{"formula": "Hf2Pt2Se3S5", "case": "two-dimensional (2D) nanosheet, strained +0.75% along both in-plane axes", "xc": "PBE", "electron affinity [eV]": 4.71}